Computed values

When the (110) face of AuBiSr [F-43m] (12.5 Å thick) is calculated with HSEsol, the theoretical E_gap is 0.37 eV.
We ran DFT (r2SCAN) on the (100) face of FrLiPo2Zn [I-4m2] (4.6 Å thick) and found that its surface formation energy is 0.23 J/m^2.
When Na3H2I [Immm] is calculated with hybrid DFT (HSE06), the heat of formation is -0.62 eV/atom.
We ran DFT-PBEsol on C3Sc2W2 [C2/m] (remark: without LO-TO splitting) and found that its highest Γ-point phonon frequency is 790 cm⁻¹.
We ran SevenNet-0+D3(BJ) (machine-learned potential) on Fe replacing Ga (site 6 of 7) in AlAs6Ga7P2 [R3m] (1/21 substitution) and found that its substitutional energy is 1.23 eV.
When CuAgGa2Se4 [I-4] is calculated with LDA+U, the V/N is 22.2 Å³ per atom.
When a sheet of InGaSe2 [Pmma] (1 layer) is calculated with rVV10, the energy of cleavage is 0.31 J/m^2.
When S substituting for Se (site 2 of 8) in Hf2ZrSnSe8 [P3m1] (1 in 24) is calculated with rev-vdW-DF2 (remark: doubtful: it includes the strain energy of another functional's geometry), the substitutional energy is -0.52 eV.
We ran DFT-PBEsol on Cr2In3O12Sc [Amm2] and found that its absorption edge at α = 10 μm⁻¹ is 2.631 eV, its reflectance R at λ = 589 nm is 23.23 %, its real part of the complex refractive index at 589 nm is 2.861, its extinction coefficient at 589 nm is 0.003, its real part of the complex refractive index at 193 nm is 2.129 and its extinction coefficient at 193 nm is 1.208.
We ran PET-OMAD-S (machine-learned potential) on Ta replacing vanadium (site 1 of 3) in NbNiV [Amm2] (1/12 substitution) and found that its substitutional energy is 0.61 eV.
When a film with its surfaces parallel to the (10-10) planes of Pd3Ta (film thickness ca. 14 Å, Miller–Bravais indices {10-10} in the hexagonal parent, Au substitution at the outermost Pd positions) is calculated with hybrid DFT (HSE06), the theoretical E_gap is 0.00 eV.
When the (010) face of Cd4S3Te [Cm] (10.6 Å thick) is calculated with DFT (LDA), the valence band maximum below the vacuum level is 5.89 eV.
When YAu5 [F-43m] is calculated with DFT (r2SCAN), the a-axis lattice constant is 7.758 angstrom.
When the (010) face of Pb5SSe3Te [Cm] (4.3 Å thick) is calculated with HISS, the electron affinity is 3.09 eV.
When La2SSeTe4 [Pm] is calculated with mBEEF, the N(E) within ~0.4 eV of EF is 0.182 states/eV per atom.
We ran DFT-PBEsol on AuPd3Te8 [C2/m] and found that its N(E) within ~0.4 eV of EF is 0.499 states/eV per atom.